Simulation summary

According to hybrid DFT (HSE06), a neutral Ti-on-Ag antisite in Ti3Ag2 (I4/mmm) (25-atom cell) has a density of states within about 0.4 eV of the Fermi energy of 0.807 states/eV per atom. According to r²SCAN+SOC, Ca2Ir3RhP4 (C222, no. 21) has a density of states within about 0.4 eV of the Fermi energy of 0.393 states/eV per atom. According to rMS-RPBEl, a substitutional Ca impurity at the Nb site (CaNb) in NbIr (P4/mmm, no. 123) (1 out of 16) has a density of states within about 0.4 eV of the Fermi energy of 0.827 states/eV per atom. According to MS1, a neutral Fe vacancy defect (VFe) (site 2 of 4) in Hf3Fe8Ga (Cm, no. 8) (supercell size: 36 atoms) has a density of states within about 0.4 eV of the Fermi energy of 0.757 states/eV per atom, a spin polarization P close to the Fermi level of -19.43 %, a net μ_spin per cell of 40.97 μB and a maximum local spin moment of 2.253 μB. According to DFT (PBEsol), a substitutional Pb impurity at the Si site (PbSi) in Mn5Si3-type Y5Si3 (1 out of 12) has a density of states within about 0.4 eV of the Fermi energy of 0.683 states/eV per atom. At the r²SCAN-L level, YHf3N4 (P63/mmc, no. 194) shows a density of states within about 0.4 eV of the Fermi energy of 0.287 states/eV per atom. According to DFT (r2SCAN), Sc6As2PSb3 (C2/m, no. 12) has a density of states within about 0.4 eV of the Fermi energy of 0.182 states/eV per atom, a highest phonon frequency at q = 0 for the cell used in the calculation of 280.2 cm^-1 and a ΔH_mix relative to Sc2AsSb (R-3m) and Sc2PSb (R-3m) of 1.688 meV/atom. According to HSE12s, TaMoS3Se (Cm, no. 8) has a density of states within about 0.4 eV of the Fermi energy of 0.370 states/eV per atom. According to DFT (r2SCAN), W2NiCuAl4 (Pmmm, no. 47) has a density of states within about 0.4 eV of the Fermi energy of 0.428 states/eV per atom. At the SG4 level, Sr5Ga5Bi (P-6m2, no. 187) shows a density of states within about 0.4 eV of the Fermi energy of 0.341 states/eV per atom. At the DFT (PBEsol) level, a substitutional Pt impurity at the Ir site (PtIr) in Nb3Ir (Pm-3n, no. 223) (12.5% Pt doping) shows a density of states within about 0.4 eV of the Fermi energy of 0.793 states/eV per atom. According to AM05, a substitutional Cl impurity at the O site (ClO) in anti-ThCr2Si2-type La2BiO2 (1 out of 10) (remark: doubtful: the average over energy may be far from the value at the Fermi level itself, and can even change the other way) has a density of states within about 0.4 eV of the Fermi energy of 0.159 states/eV per atom. At the DFT (PBEsol) level, a neutral Cr-on-Ni antisite defect (CrNi) in BaCrNiAs2 (I-4m2, no. 119) (supercell size: 25 atoms) (remark: doubtful) shows a density of states within about 0.4 eV of the Fermi energy of 0.588 states/eV per atom, a spin polarization P close to the Fermi level of 21.03 %, a net μ_spin per cell of 7.467 μB and a maximum local spin moment of 2.033 μB. According to optPBE-vdW, a substitutional Si impurity at the C site (SiC) in Mo2C (Pbcn, no. 60) (1 out of 8) has a density of states within about 0.4 eV of the Fermi energy of 0.638 states/eV per atom. At the r²SCAN+rVV10+SOC level, a substitutional As impurity at the Se site (AsSe) (site 6 of 6) in TaW3Se6Te2 (P3m1, no. 156) (1 out of 18) shows a density of states within about 0.4 eV of the Fermi energy of 0.308 states/eV per atom. According to rev-vdW-DF2, a substitutional Zn impurity at the Cu site (ZnCu) in SrAuCuSi2 (I-4m2, no. 119) (1 out of 5) has a density of states within about 0.4 eV of the Fermi energy of 0.306 states/eV per atom. At the optPBE-vdW level, Pd substituting for Co in Mn2CoB2 (Cmmm) (1 in 6) shows a density of states within about 0.4 eV of the Fermi energy of 0.695 states/eV per atom, a spin polarization P close to the Fermi level of -13.94 %, a net μ_spin per cell of 33.19 μB and a maximum local spin moment of 2.290 μB. According to DFT (r2SCAN), InPbTe (C2/m, no. 12) has a density of states within about 0.4 eV of the Fermi energy of 0.191 states/eV per atom. According to hybrid DFT (HSE06), a substitutional La impurity at the Ba site (LaBa) in BaMgAu2Al2 (P-3m1, no. 164) (1 out of 9) has a density of states within about 0.4 eV of the Fermi energy of 0.370 states/eV per atom. According to DFT (PBEsol), InB3P4 (P-4m2) has a density of states within about 0.4 eV of the Fermi energy of 0.134 states/eV per atom. According to MS-PBEl, a neutral Th vacancy defect (VTh) in ThPtAl (P31m, no. 157) (supercell size: 54 atoms) has a density of states within about 0.4 eV of the Fermi energy of 0.533 states/eV per atom. According to DFT-LDA, Sc3URe8 (P3m1) has a density of states within about 0.4 eV of the Fermi energy of 1.166 states/eV per atom, a spin polarization P close to the Fermi level of 4.42 % and a maximum local spin moment of 0.330 μB. According to DFT (r2SCAN), a neutral Al vacancy defect (VAl) in AuCu3Al2 (C2/c, no. 15) (supercell size: 48 atoms) has a density of states within about 0.4 eV of the Fermi energy of 0.231 states/eV per atom. According to HSEsol, a substitutional La impurity at the Ba site (LaBa) in BaSi2 (R-3m, no. 166) (1 out of 8) (remark: doubtful) has a density of states within about 0.4 eV of the Fermi energy of 0.183 states/eV per atom. According to DFT (PBEsol), Y2Co3Ge (R-3m, no. 166) has a density of states within about 0.4 eV of the Fermi energy of 1.113 states/eV per atom. According to MS1, Sc2Rh5CuB2 (P4/mbm, no. 127) has a density of states within about 0.4 eV of the Fermi energy of 0.477 states/eV per atom. At the DFT (r2SCAN) level, AgCuSbS4 (Imma, no. 74) shows a density of states within about 0.4 eV of the Fermi energy of 0.371 states/eV per atom. At the DFT-LDA level, Sc4Pt3Sn (Pmm2, no. 25) shows a density of states within about 0.4 eV of the Fermi energy of 0.699 states/eV per atom. At the WC level, a neutral Cu vacancy defect (VCu) (site 2 of 2) in MgCu6Al (P-6m2, no. 187) (supercell size: 24 atoms) shows a density of states within about 0.4 eV of the Fermi energy of 0.277 states/eV per atom. According to hybrid DFT (HSE06), Mg substituting for Zn (site 3 of 3) in YZn12 (C2/m) (1 in 24) has a density of states within about 0.4 eV of the Fermi energy of 0.198 states/eV per atom. At the HISS level, a substitutional Zr impurity at the Nb site (ZrNb) in Nb3Rh (Pm-3n, no. 223) (1 out of 24) shows a density of states within about 0.4 eV of the Fermi energy of 0.450 states/eV per atom. According to DFT (PBEsol), a neutral Te vacancy defect (VTe) (site 1 of 2) in La4IrPdTe2 (P2/m, no. 10) (supercell size: 32 atoms) has a density of states within about 0.4 eV of the Fermi energy of 0.652 states/eV per atom.